{"formula": "rhombohedral MgCu2Se2", "sg": "R-3m", "xc": "PBEsol+D3", "atomic volume [Å3/atom]": 17.5}
{"formula": "trigonal HfTiGe", "sg": "P31m", "case": "V_Ti[0], 27-atom cell", "xc": "SCAN+rVV10", "density of states within about 0.4 eV of the Fermi energy [states/eV per atom]": 0.744}